We ran r2SCAN+rVV10 on Ba1 Cl1 O2 Sb1 (space group Cmcm, #63) and found that its density is 5.26 g/cm³, its energy above competing phases is -60 meV/atom and its cohesive energy is 4.77 eV/atom.
We ran r2SCAN+rVV10 on In2SbP (space group I-42d) and found that its density is 5.35 g/cm³, its energy above competing phases is 22 meV/atom and its cohesive energy is 3.16 eV/atom.